DFT results

Formula	Symmetry	Case	Functional	Remark	Result
BiSbSTe2	-	neutral Sb-on-Te antisite (next to 2 Bi and 1 Sb) in a sheet, 20-atom cell	optB88-vdW	doubtful	net spin moment of the cell 0.461 μB; largest spin moment on one atom 0.081 μB
galaxite (MnAl2O4)	-	neutral Mn vacancy, 28-atom cell	PBEsol	doubtful: the moment doesn't fit the electron count, so bands are partly filled on this k-mesh	net spin moment of the cell 5.248 μB; largest spin moment on one atom 4.068 μB
Cd4S3Se	P3m1	P substituting for Se, 25% P	PBEsol	doubtful: the moment doesn't fit the electron count, so bands are partly filled on this k-mesh	net spin moment of the cell 0.556 μB; largest spin moment on one atom 0.145 μB
tetragonal Mg4SeTe3	P-4m2	P replacing Se, 1 in 4	r2SCAN	-	net spin moment of the cell 1.002 μB; largest spin moment on one atom 0.313 μB
ε-FeSi	-	neutral Si-on-Fe antisite, 32-atom cell	PBE	-	net spin moment of the cell 2.003 μB; largest spin moment on one atom 0.423 μB
trigonal Ga5Al3As8	P3m1	neutral Ga vacancy (site 4 of 5), 48-atom cell	r2SCAN	doubtful: the moment doesn't fit the electron count, so bands are partly filled on this k-mesh	net spin moment of the cell 1.333 μB; largest spin moment on one atom 0.172 μB
demicheleite-(Br) (BiSBr)	Pnma	Te replacing Br, 12.5% Te	PBE+D3	-	net spin moment of the cell 1 μB; largest spin moment on one atom 0.450 μB
hexagonal Ga2SeS	P-6m2	Sb replacing Se, 1 in 8	PBE+D3(BJ)	doubtful	net spin moment of the cell 0.333 μB; largest spin moment on one atom 0.073 μB
cubic BeCo	Pm-3m	Al replacing Be, 1 in 16	r2SCAN	doubtful	net spin moment of the cell 4.886 μB
monoclinic Mg2Zn3O5	Cm	Ag replacing Zn (site 3 of 3), 1 in 9	PBEsol+U	-	net spin moment of the cell 1 μB; largest spin moment on one atom 0.297 μB
tetragonal LiMn2InTe4	I-42m	neutral In-on-Mn antisite, 32-atom cell	BLYP	doubtful: the moment doesn't fit the electron count, so bands are partly filled on this k-mesh	net spin moment of the cell 4.246 μB; largest spin moment on one atom 4.055 μB
monoclinic W3MoSe4Te4	Cm	Sb replacing Te (site 1 of 4), 12.5% Sb	HSE06	doubtful	net spin moment of the cell 0.004 μB; largest spin moment on one atom 0.004 μB
tetragonal AlGaP2	P-4m2	neutral H interstitial defect, 32-atom cell	LDA	doubtful	net spin moment of the cell 0.378 μB; largest spin moment on one atom 0.042 μB
trigonal Mg2VBr6	P-31m	Zn replacing Mg, 1 in 6	BLYP	-	net spin moment of the cell 9 μB; largest spin moment on one atom 2.682 μB
monoclinic GaAl5N6	Cm	neutral H interstitial defect, 36-atom cell	r2SCAN+D3(BJ)	-	net spin moment of the cell 1.001 μB; largest spin moment on one atom 0.287 μB
InGa2AlO6	R3	Hg substituting for In, 1 in 4	PBEsol	-	net spin moment of the cell 0.999 μB; largest spin moment on one atom 0.151 μB
rhombohedral LiPF6	R-3	Sn replacing P, under +3% of biaxial strain in the (0001) plane (on the ordered crystal's own axes), 1 in 4	LDA	-	net spin moment of the cell 0.995 μB; largest spin moment on one atom 0.063 μB
tetragonal ZnAl2O4	I41/amd	Ga replacing Zn, 1 in 4	PW91	doubtful	net spin moment of the cell 0.208 μB; largest spin moment on one atom 0.075 μB
monoclinic MnSe2O6	P21/c	Sb replacing Se, 25% Sb	WC	-	net spin moment of the cell 5 μB; largest spin moment on one atom 2.589 μB
tetragonal BaSrTi2O6	P4mm	Na replacing Sr, 1 in 4	PBE	doubtful: the moment doesn't fit the electron count, so bands are partly filled on this k-mesh	net spin moment of the cell 0.556 μB; largest spin moment on one atom 0.046 μB
stibiocolumbite (SbNbO4)	-	Sn replacing Sb, 25% Sn	WC	-	net spin moment of the cell 0.992 μB; largest spin moment on one atom 0.246 μB
zinc-blende AlAs	F-43m	neutral As vacancy, 32-atom cell	PBE	doubtful	net spin moment of the cell 0.335 μB; largest spin moment on one atom 0.016 μB
cubic Mg3ZnS4	Pm-3m	Ag replacing Zn, 1 in 4	HSE06+D3(BJ)	doubtful	net spin moment of the cell 0.000 μB; largest spin moment on one atom 0.000 μB
trigonal InGaSeTe	P3m1	Bi replacing Se (next to 3 In), 1 in 8	LDA	doubtful	net spin moment of the cell 0.000 μB; largest spin moment on one atom 0.000 μB